DFT results

| Formula | Space group | System | Method | Result |
|---|---|---|---|---|
| baddeleyite-type hafnium dioxide | - | tin substituting for hafnium paired with barium substituting for hafnium (Sn_Hf–Ba_Hf) | DFT (r2SCAN) | E_rel (lowest found at r = 4.54 Å, q = -2, zero at the nearest pair) 0.33 eV |
| wurtzite AlN | P63mc | S on N's site next to Sc on Al's site | DFT (r2SCAN) | E_rel (lowest found at r = 3.08 Å, q = +1, zero at the nearest pair) -0.23 eV; E_rel (lowest found at r = 3.64 Å, q = +1, zero at the nearest pair) -0.07 eV; E_rel (lowest found at r = 4.37 Å, q = +1, zero at the nearest pair) 0.10 eV |